DFT (r2SCAN) gives a (131) slab of Hf₅TiN₆ (hafnium titanium nitride) (No. 12) a work function of 2.17 eV.
r²SCAN+rVV10 predicts that a (311) slab of Ba₃Au₄Sb₄ (barium gold antimonide) (No. 12) has a work function of 3.63 eV.
DFT (r2SCAN) predicts that a (021) slab of Gd-Fe-Ni compound GdFeNi₄ (No. 65) has a work function of 4.01 eV.
DFT (r2SCAN) predicts that the (010) ordered Ba₀.₅Ca₀.₅Sn surface (No. 63) has a work function of 2.15 eV.